Calculated properties

1. 3C-SiC [F-43m], In on Si's site, charge -1: PBEsol (remark: from a small supercell, whose images affect the defect strongly) on-site force constant of In (in any direction) 19.5 eV/Å²
2. reaction ZnCl2(g) + SiH2Cl2(g) → Zn(SiHCl2)Cl(g) + HCl(g): transition-state theory with Eckart tunneling on ωB97M-V//ωB97X-D3(BJ) (remark: not checked against measurements) log10 of the rate constant in cm³ molecule⁻¹ s⁻¹ (100 °C, high-pressure limit) -37.5, log10 of the rate constant in cm³ molecule⁻¹ s⁻¹ (200 °C, high-pressure limit) -32.4, log10 of the rate constant in cm³ molecule⁻¹ s⁻¹ (300 °C, high-pressure limit) -29.0, log10 of the rate constant in cm³ molecule⁻¹ s⁻¹ (400 °C, high-pressure limit) -26.5
3. a-InGaZnO4 at a low density of 4.75 g/cm³, O atom (bonded to 1 In, 1 Ga and 1 Zn; 3.70 Å from the defect) at an O vacancy holding two H (charge +2; as one H on metal and a hydroxyl; the missing O was bonded to 2 In and 1 Ga; nearest metals Ga at 1.7 Å, In at 2.0 Å, In at 2.4 Å, Ga at 3.3 Å and Zn at 3.8 Å): LAK on r²SCAN geometries (remark: such values missed their lab check; a learned potential made the glass) quadrupole coupling C_Q of ¹⁷O 5.21 MHz
4. Al(Me-amd)(CH3) adsorbed on Ru(0001), Me-amd: N,N'-dimethylacetamidinate: rev-vdW-DF2 net Bader charge on the adsorbate 0.24 e, work function change on adsorption (one adsorbate per 1.02 nm²) -0.98 eV, highest harmonic wavenumber of the adsorbate 3039 cm-1
5. tetragonal NbAl3 [I4/mmm, tetragonal], V_Nb–F complex, F next to 2 Al: r2SCAN Bader charge of F -1.03 e, Bader volume of F 11.9 Å³
6. alpha-Al2O3 [R-3c, rhombohedral], Si_Al–Va_O, charge +1, atom: O with 1 Si at 1.80 Å and 3 Al at 1.89 to 2.06 Å, 1.8 Å from the defect: PBEsol ΔSCF on r²SCAN geometries (remark: such values missed their lab check) core-level O 1s binding-energy shift (relative to the perfect crystal) 0.55 eV
7. P21/c ZrO2 with 9.38% of the cations replaced by Zn, charge-balanced by O vacancies at 4.69% site concentration, stress-free, one quasi-random Zr29Zn3O61 cell: r2SCAN (remark: not checked against measurements) mean optical permittivity 4.72
8. amorphous carbon hydrogenated to 36 at.% H (model composition C96H54), one NH3 molecule, at one cell's bottleneck, centred 1.77 Å from the nearest atom of the undisturbed glass, closest contact H to H 1.65 Å, at the transition state: r²SCAN+rVV10 (remark: the glass is a bond-switching model; for the intact gas, which may also react with the glass) harmonic wavenumber of the guest with the glass held still (7th highest mode) 550 cm-1, harmonic wavenumber of the guest with the glass held still (8th highest mode) 520 cm-1, harmonic wavenumber of the guest with the glass held still (9th highest mode) 350 cm-1, harmonic wavenumber of the guest with the glass held still (10th highest mode) 320 cm-1, harmonic wavenumber of the guest with the glass held still (11th highest mode) 190 cm-1
9. orthorhombic TiSi (201) surface [Pnma, orthorhombic], outer planes as cut: TiSi/Si/Si/TiSi at depths of 0.0/0.6/0.9/1.5 Å, axes: 6.5 × 3.6 × 5.0 Å: optB88-vdW//rev-vdW-DF2 (remark: not checked against measurements) surface energy (at mid-range chemical potentials) 2.54 J/m²
10. methylated a-SiO2 (SiOCH model) with 2.8 Si-CH3 and 1.4 OH per nm², tricarbonyl(1,3-cyclohexadiene)ruthenium adsorbed on a full inhibitor layer of bis(dimethylamino)dimethylsilane (bound by SiMe2(NMe2)2 + H* → SiC4H12N* + C2H7N; 0.7 per nm²), 1.45 nm² cell: transition-state theory on ωB97M-V//r²SCAN+rVV10 (remark: not checked against measurements; one patch of a glass that a learned potential made; the slab may have a lower form; with estimated vibrations) log10 of the rate constant of molecular desorption in s⁻¹ (150 °C) 11.1, log10 of the rate constant of molecular desorption in s⁻¹ (250 °C) 12.4
11. (0001) surface of β-Si3N4 with 6.0 OH and 6.0 NH groups per square nanometre, reaction N-H* + Hf(NMe2)4 → N-Hf(NMe2)3* + HNMe2 (Hf(NMe2)4 = tetrakis(dimethylamido)hafnium) at a full inhibitor layer of (dimethylamino)trimethylsilane (bound by SiMe3(NMe2) + H* → SiC3H9* + C2H7N; 2.0 per nm²), 1.50 nm² cell, gas at 10 Pa: transition-state theory on r²SCAN+rVV10 (remark: not checked against measurements; from a constrained structure, not a true saddle; the final products' energy is unknown; the slab has a lower form; with estimated vibrations) log10 of the net rate per site in s⁻¹, ignoring competing reactions (150 °C) -64.7, log10 of the net rate per site in s⁻¹, ignoring competing reactions (250 °C) -52.9, log10 of the net rate per site in s⁻¹, ignoring competing reactions (350 °C) -44.9
12. polar orthorhombic (Pca21) Hf0.5Zr0.5O2, (001) film at -2% biaxial strain, one quasi-random Hf16Zr16O64 cell, uniform polarization reversal through the tetragonal structure: HSE06 on r²SCAN+rVV10 geometries (remark: not checked against measurements) switching barrier 60.9 meV per formula unit
13. cubic Cu [Fm-3m, cubic], pair of hydrogen and nitrogen interstitials, 108-site supercell, 2.70 Å apart, sharing 2 host neighbours, H beside 6 Cu, N beside 6 Cu: PBEsol on rescaled r²SCAN geometries (remark: not checked against measurements) binding energy (positive if they attract) -0.036 eV
14. gaseous MgCl(SMe), name: chloro(methanethiolato)magnesium: ωB97X-D3(BJ) Mg-Cl distance 2.178 Å, Mg-S distance 2.263 Å, Cl-Mg-S angle 179 degrees
15. lone Ni adatom on Ti-terminated TiN(111) with nothing else adsorbed: transition-state theory on rev-vdW-DF2 (remark: the same calculation in r2SCAN+rVV10 missed its lab check on barriers; the program warned about an electronic state; only a scale, as the barrier is under 3 kT) rate per path of hopping in the easiest direction (400 °C) 1.2e+11 s⁻¹
16. gas-phase dissociative ionization e⁻ + GeH2(NMe2)2 → GeH(NMe2)2⁺ + H + 2 e⁻: r²SCAN-D4//ωB97X-D3(BJ) (remark: not checked against measurements) thermochemical threshold energy at 0 K 9.16 eV